DFT results

Calculations on Ni8InSn2 (space group Immm, No. 71) with HSE06 yield a DOS within ~0.4 eV of EF of 0.534 states/eV per atom.

Calculations on Al(Sb)^{0} (site 2 of 3) in In2Al4As3Sb3 (space group P3m1, No. 156) (48-atom cell, from the pure elements) with LDA (remark: doubtful: it includes the strain energy of another functional's geometry) yield an E_f of 2.1 eV.

With PBEsol, we obtain for the (110) surface of Fe2NiGa (space group F-43m) (8.0 Å film) a work function of 4.9 eV.

Calculations on V(S)^{0} (site 3 of 3) in Pb7S5Se2 (space group R-3m, No. 166) (42-atom cell, from the pure elements) with LDA (remark: doubtful: it includes the strain energy of another functional's geometry) yield an E_f of 2.5 eV.